Computed values

La2PdZn (Amm2); DFT-PBEsol; atomic volume: 25 Å3/atom